Calculated properties

Q: What does r2SCAN give for the Σ29 (423)[11-2] symmetric tilt grain boundary in diamond-cubic Si?
A: The largest interstitial void radius, measured to the nearest nucleus is 2.79 Å.

Q: What does r2SCAN give for the Σ37 (750)[001] symmetric tilt grain boundary in bcc W?
A: The largest interstitial void radius, measured to the nearest nucleus is 2.05 Å.

Task: estimate the r2SCAN result for MoSi₂ (C11b), (314) twin boundary.
Answer: largest interstitial void radius, measured to the nearest nucleus 2.29 Å

Task: estimate the r2SCAN result for the Σ97 (978)[11-2] symmetric tilt grain boundary in bcc Mo.
Answer: largest interstitial void radius, measured to the nearest nucleus 2.18 Å

Q: What does r2SCAN give for the Σ59 (7-13)[11-2] symmetric tilt grain boundary in rock-salt MgO?
A: The largest interstitial void radius, measured to the nearest nucleus is 2.92 Å.

Task: estimate the r2SCAN result for the (20-25) twin interface in WC with the WC-type structure (remark: a lower structure may exist).
Answer: largest interstitial void radius, measured to the nearest nucleus 1.99 Å

Q: What does r2SCAN give for the Σ77 (645)[11-2] symmetric tilt grain boundary in fcc Cu?
A: The largest interstitial void radius, measured to the nearest nucleus is 2.08 Å.

Q: What does r2SCAN give for the Σ15 (5-12)[11-2] symmetric tilt grain boundary in fluorite NiSi2?
A: The largest interstitial void radius, measured to the nearest nucleus is 2.41 Å.